Computed values

Within DFT (PBEsol), NaNbN₂ (R3̄m) (remark: doubtful) is found to have a hole mass (harmonic mean over directions) of 0.312 m_e.

Within DFT-LDA, ordered GeS₀.₅Se₀.₅ (Pmn2₁) (+1.2% (010) biaxial strain) (remark: doubtful) is found to have a hole mass (harmonic mean over directions) of 0.283 m_e.

ordered MoSe₁.₇₅Te₀.₂₅ (Cm) was studied in GFN1-xTB (tight binding), where its hole mass (harmonic mean over directions) equals 2.413 m_e.

Within r²SCAN+rVV10, SrPbTi2O6 (P4/mmm) (-1% biaxial strain in the (001) plane) (remark: doubtful) is found to have a hole mass (harmonic mean over directions) of 0.841 m_e.

Within r2SCAN meta-GGA, Ba₃ZrTi₂O₉ (Amm2) (remark: doubtful) is found to have a hole mass (harmonic mean over directions) of 1.450 m_e.

Within PBEsol+D3(BJ), ordered In₀.₂₅Ga₀.₇₅S (P3m1) is found to have a hole mass (harmonic mean over directions) of 0.340 m_e.

Within r²SCAN+rVV10, Ti₂SiGeN₄O₂ (P1) ((001) in-plane biaxial strain of +1%, no out-of-plane cell relaxation) is found to have a hole mass (harmonic mean over directions) of 1.752 m_e.

Within PBE+D3(BJ), SnPtS₄ (P2/m) is found to have a hole mass (harmonic mean over directions) of 0.503 m_e.

ScCu₃In₂O₆ (C2/m) was studied in DFT (PBEsol) (remark: doubtful), where its hole mass (harmonic mean over directions) equals 3.625 m_e.

In2TeSe (Cm) was studied in PBE+D3(BJ), where its hole mass (harmonic mean over directions) equals 0.198 m_e.

Within DFT (PBEsol), CO₂ (C2) ((001) in-plane biaxial strain of -4.5%, no out-of-plane cell relaxation) (remark: doubtful) is found to have a hole mass (harmonic mean over directions) of 3.323 m_e and an energy relative to the unstrained cell of 43.78 meV/atom.

Within DFT-LDA, K₃TaO₈ (I4̄2m) (+1.5% (001) biaxial strain) is found to have a hole mass (harmonic mean over directions) of 3.688 m_e.

ScI₃O₉ (P6₃) was studied in DFT (PBEsol), where its hole mass (harmonic mean over directions) equals 3.272 m_e, its shear modulus (Hill average) equals 17.77 GPa, its Young's modulus (Hill average) equals 44.82 GPa, its elastic constant C11 equals 69.41 GPa and its elastic constant C12 equals 25.25 GPa.

In2SeS (R3m) was studied in optB88-vdW (remark: doubtful: the gap is so narrow that the bands may be inverted), where its hole mass (harmonic mean over directions) equals 0.172 m_e.

HfGeSi2O8 (I-4m2) was studied in LAK, where its hole mass (harmonic mean over directions) equals 1.920 m_e.

Within r2SCAN meta-GGA, Pb3CdSe4 (C2/m) is found to have a hole mass (harmonic mean over directions) of 0.253 m_e.